DFT results

Compound & Case & Functional & Remark & Result \\
\hline
parallel bilayer of HfS2 on H-MoTe2 midway between AbA BcA and AbA CaB stacking & site letters run upward, cations lowercase and anions uppercase, layers constrained to equal in-plane lattice constants & rev-vdW-DF2 & not checked against measurements; rough, as the gap is nearly or fully closed; sensitive to the choice of valence shells & total energy relative to the AbA BcA stacking configuration 29.77 meV per unit cell; vertical separation between the closest atomic planes of neighboring layers 3.321 Å \\
amorphous 5:1:6 indium-gallium-zinc oxide & In atom (bonded to 5 O; 2.61 Å from the defect) at an O vacancy holding one H (charge -1; as H on metal; the missing O was bonded to 2 In and 2 Zn; nearest metals In at 1.6 Å, In at 1.9 Å, In at 2.5 Å, Zn at 2.5 Å and Zn at 2.8 Å) & r2SCAN & not checked against measurements; a learned potential made the glass; it may ionize in a larger cell; metals trap two of the electrons, and in HSE06 such forms are almost never as stable as charge +1; includes a lasting rearrangement of the glass; without the cell's charged background, about 0.2 eV higher per unit of positive charge; with the core hole its sign may differ & initial-state In 1s core-level binding energy shift relative to the In average in the defect-free film 0.10 eV; initial-state In 1s core-level shift (CLS) from the same atom's binding energy in the pristine structure 0.28 eV \\
2H-MoSe2 & O_{i}, growth conditions chosen to minimise the dopant's formation energy, O chemical potential -2.11 eV referenced to the element & r²SCAN+rVV10 with HSE06 band edges & a lower state may be missing; the defect may not keep this charge in a larger cell; not checked against measurements & E_f(q = +1, EF = E_VBM) 3.04 eV; E_f(q = -2, EF = E_VBM) 5.36 eV \\
gas-phase electron-impact dissociative ionization CS2 + e⁻ → S⁺ + CS + 2e⁻ & - & r²SCAN-D4//ωB97X-D3(BJ) & not checked against measurements & thermochemical threshold Eth(0 K) 15.45 eV \\
first intermediate in the aqueous cleavage of the Ge-Si bond of Ge(OH)3-SiH3 (a cluster model of SiGe) by water & 3 further explicit waters, in pure water, associative path; at this point: adduct & B3LYP-D4/C-PCM & - & interatomic distance r(Ge-Si) for the bond to the departing group 2.398 Å \\
amorphous 3:2:1 indium-gallium-zinc oxide & Ga atom (bonded to 6 O; 2.38 Å from the defect) at interstitial H (charge -1; as a hydroxyl; nearest metals Ga at 2.4 Å, Zn at 2.6 Å, In at 2.7 Å, Ga at 2.8 Å and In at 2.9 Å) & HSE06 on r²SCAN geometries & such values missed their lab check; a learned potential made the glass; it may ionize in a larger cell; metals trap two of the electrons, and in HSE06 such forms are almost never as stable as charge +1 & gallium-71 quadrupolar coupling C_Q 12.0 MHz \\
t-ZrO2 (001) slab in vacuum (P42/nmc, 6 cation layers) & indices w.r.t. 3.6×3.6×5.2 Å cell, O swapped for 2 Cl on both sides, 1× per side per 26 Å² & r²SCAN+rVV10 & the same calculation in HSE06 missed its lab check; it may have no barrier to the lower form; only metastable; the k-mesh can miss a band edge & ionization energy from the bulk VBM averaged over both surfaces 9.43 eV \\
w-ZnO with 4.17% Ti and 4.17% compensating vacancies on the cation sublattice & σ = 0, single SQS configuration, Zn44Ti2O48 & PBEsol & not checked against measurements & low-frequency dielectric constant for E ⊥ c, clamped cell 9.81; static dielectric constant parallel to c at constant strain, ε∥^S 11.30 \\
the aqueous cleavage of the In-O bond of [In(OH)3-OSi(OH)3]⁻ (a cluster model of a silicate of In) by acid hydrolysis with H3O⁺ & 3 further explicit waters, etchant at 1 mol/L, hydrolysis & ωB97M-V/SMD//B3LYP-D4 & this method missed its lab check; includes the metal's uptake of water; the metal may hold too few waters; forms with a further bridge, which can be much lower, were left out & ΔGRC relative to isolated reactants (T = 25 °C) -50.0 kJ/mol; Gibbs energy of activation Δ‡G from separated reactants (indium–oxygen bond cleavage, T = 25 °C) -11.1 kJ/mol; ΔG of the product complex vs. separated reactants (25 °C) -35.8 kJ/mol \\
scission of surface-bound RhCl(CO) into surface-bound RhCl and CO on Rh(111) & - & harmonic transition-state theory on RPBE//rev-vdW-DF2 & an earlier saddle may be higher & base-10 logarithm of the forward reaction rate constant in s⁻¹ at 200 °C 6.1; base-10 logarithm of the forward reaction rate constant in s⁻¹ at 300 °C 7.2; base-10 logarithm of the forward reaction rate constant in s⁻¹ at 400 °C 8.0; log10 of the site-normalized backward rate constant in s⁻¹ at unit coverages, 300 °C 11.7 \\
substitutional Ru at the Si site 0.6 Å below the Co/Si-terminated CoSi(100) surface & - & BEEF-vdW on rescaled rev-vdW-DF2 geometries & the same calculation in rev-vdW-DF2 missed its lab check on pure metals & energy of segregation from the corresponding site 4.4 Å deep to this site (negative if favorable) -0.71 eV \\
aqueous species LaF(OH)(H2O)6⁺ & dodecahedral geometry, singlet state & B3LYP-D4/C-PCM with 12 explicit outer waters & - & ⟨d(La–F)⟩ 2.418 Å; average La–O distance to the hydroxo ligands 2.493 Å; mean La–O(water) bond distance 2.681 Å; number of hydrogen bonds donated to outer-sphere water molecules 12; number of hydrogen bonds donated to the solute by outer-shell water molecules 7 \\